Calculated properties

We ran BEEF-vdW on the (101) surface plane of Zn3Pt2Rh in #123 (11.4 Å thin film) and found that its density of states within about 0.2 eV of the Fermi level is 0.393 states/eV per atom. When the (110) surface plane of NiCo3Mn4 in #123 (4.0 Å thin film) is calculated with PBEsol+SOC, the density of states within about 0.2 eV of the Fermi level is 1.287 states/eV per atom, the largest spin moment on one atom is 3.816 μB and the largest orbital moment on one atom, in size is 0.107 μB. We ran r2SCAN+rVV10 on Rh5Ru4 in #139 and found that its density of states within about 0.2 eV of the Fermi level is 0.907 states/eV per atom. We ran DFT-r2SCAN on a sheet of Ni5GeS2 in #139 (2-layer) and found that its density of states within about 0.2 eV of the Fermi level is 0.604 states/eV per atom. We ran DFT-r2SCAN on the (100) surface of Fe2Pt2PdNi2 in C2/m (8.1 Å film) and found that its density of states within about 0.2 eV of the Fermi level is 0.729 states/eV per atom, its spin polarisation near the Fermi level is -62.43 % and its largest spin moment on one atom is 3.295 μB. When the (100) surface plane of Rh4Cr3 in #139 (3.9 Å thin film) is calculated with DFT-HSE06, the density of states within about 0.2 eV of the Fermi level is 0.824 states/eV per atom. When the (101) surface plane of Zn5Hf4Sc in #123 (9.6 Å thin film) is calculated with DFT-r2SCAN, the density of states within about 0.2 eV of the Fermi level is 0.838 states/eV per atom. We ran HISS on the (100) surface of IrCo7Ni2 in C2/m (6.2 Å film) and found that its density of states within about 0.2 eV of the Fermi level is 0.218 states/eV per atom, its spin polarisation near the Fermi level is 8.43 % and its largest spin moment on one atom is 2.244 μB. We ran DFT-r2SCAN on the (100) surface of AuSn in Pnma (8.7 Å film) (remark: doubtful) and found that its density of states within about 0.2 eV of the Fermi level is 0.402 states/eV per atom. We ran MGGAC on Ni2SrSb2 in #129 and found that its density of states within about 0.2 eV of the Fermi level is 0.597 states/eV per atom. When ZrPdAg in I4mm is calculated with mBEEF, the density of states within about 0.2 eV of the Fermi level is 0.404 states/eV per atom and the mean Fermi velocity is 5.078 10⁵ m/s. When the (11-20) surface plane of AlTa2C in #160 (7.7 Å thin film) is calculated with DFT-r2SCAN, the density of states within about 0.2 eV of the Fermi level is 0.512 states/eV per atom. When the (10-11) surface of AgCu8 in R-3 (7.6 Å film) is calculated with DFT-r2SCAN, the density of states within about 0.2 eV of the Fermi level is 0.326 states/eV per atom. When a sheet of NbTe2 (niobium ditelluride) in #187 (2-layer) is calculated with DFT-r2SCAN, the density of states within about 0.2 eV of the Fermi level is 0.950 states/eV per atom. We ran DFT-r2SCAN on the (110) surface plane of Ga5CoRh4 in #123 (4.2 Å thin film) and found that its density of states within about 0.2 eV of the Fermi level is 0.581 states/eV per atom, its spin polarisation near the Fermi level is 0.74 % and its largest spin moment on one atom is 1.670 μB. We ran r2SCAN+rVV10 on CoCr8 in #139 and found that its density of states within about 0.2 eV of the Fermi level is 0.786 states/eV per atom, its spin polarisation near the Fermi level is 18.05 % and its largest spin moment on one atom is 1.720 μB.